Simulation summary

Q: What does DFT-LDA give for the ZnCuAs(110) surface (space group F-43m) (d_slab = 10.1 Å)?
A: The calculated energy band gap is 0.0 eV.